Computed values

With r²SCAN ΔSCF on r²SCAN+rVV10 geometries, we obtain for a surface Zn atom (bonded to 4 O; 1.4 Å below the surface's top heavy atom; one of 6 alike) of hydroxylated wurtzite ZnO(0001) surface with 5.6 OH per nm² in bridge sites (remark: the slab has an unscreened polarization field; the slab's own field lowers the top's lines by roughly 0.2 eV against the substrate's) a core-level Zn 2p3/2 binding-energy shift (relative to the substrate's own line) of 0.31 eV and an initial-state part of the Zn 2p3/2 shift (relative to the substrate's own line) of 0.17 eV. Calculations on the reaction Ti(N(CH3)2)2* + H* → Ti(N(CH3)2)* + HN(CH3)2* on Al-terminated Al3Ti(110) with harmonic transition-state theory on optB88-vdW//rev-vdW-DF2 (remark: the same calculation in rev-vdW-DF2 missed its lab check on barriers; the saddle is only one stage's, and another may be higher; DFT didn't follow the whole path) yield a log10 of the forward rate constant in s⁻¹ (200 °C, per site at unit coverages) of -3.2, a log10 of the forward rate constant in s⁻¹ (300 °C, per site at unit coverages) of -0.2 and a log10 of the forward rate constant in s⁻¹ (400 °C, per site at unit coverages) of 2.0. Calculations on a C atom (in C6H15HfO3; bonded to 3 H and C; one of 4 alike) of the adsorbed product of the step O-Hf(OiPr)3* + H2O → O-Hf(OH)(OiPr)2* + iPrOH (earlier: Hf(OiPr)4 monomer binds at O-H and loses OiPr as iPrOH) on (101) surface of α-cristobalite SiO₂ with a single-silanol density of 4.9 nm⁻² (surface concentration Γ = 0.61 nm⁻²) with r²SCAN+rVV10 (remark: the product may have lower forms) yield a bond length C-H of 1.09 Å, a bond length C-C of 1.52 Å and a height above the adsorbate-free surface's top heavy atom of 1.4 Å. Calculations on one N2 molecule in amorphous Si3N4 (at one cell's lowest site, centred 2.43 Å from the nearest atom of the undisturbed glass, closest contact N to Si 2.16 Å) with PBE0-D3(BJ) on r²SCAN+rVV10 geometries (remark: not checked against measurements; a learned potential made the glass; for the intact gas, which may also react with the glass) yield a solution energy (from the free gas, negative if bound) of 1.21 eV. Calculations on gaseous AlMe2(OH2) (name: aquadimethylaluminium) with ωB97X-D3(BJ) yield a zero-point energy of 2.603 eV. Calculations on an inhibitor layer of trimethoxy(phenyl)silane (bound by SiPh(OMe)3 → SiC8H11O2* + CH3O*) on bare TiN(100) slab (cell footprint 1.78 nm²) with RPBE//r²SCAN+rVV10 (remark: r2SCAN+rVV10 missed its lab check on layers' densities and losses) yield a reaction energy per added molecule (from 0 to 0.6 per nm²) of 0.72 eV. Calculations on a 5-layer stack of BN in Ab Bc Cb Ac Cb stacking (sites lettered from the bottom, anions in capitals) with LDA (remark: not checked against measurements) yield a lattice constant (fixed at the lone layer's) of 2.489 Å, an electrostatic potential step (vacuum above minus below) of 151.5 mV and an out-of-plane 2D polarization (positive upward) of 1.341 pC/m. Calculations on an O atom (bonded to 2 Ga; to 1 In and 2 Ga without the defect; 3.45 Å from the defect) at an O vacancy (charge +2; the missing O was bonded to 1 In and 2 Zn; nearest metals Zn at 2.6 Å, Zn at 2.7 Å, In at 3.1 Å, Zn at 3.5 Å and Ga at 3.6 Å) in a-InGaZnO₄ obtained at a quenching rate of 270 K ps⁻¹ with r2SCAN (remark: not checked against measurements; a learned potential made the glass; includes a lasting rearrangement of the glass; without the cell's charged background, about 0.2 eV higher per unit of positive charge; with the core hole its sign may differ) yield an initial-state O 1s binding-energy shift (relative to its element's mean in the defect-free film) of -0.35 eV and an initial-state O 1s binding-energy shift (relative to the same atom without the defect) of -0.15 eV.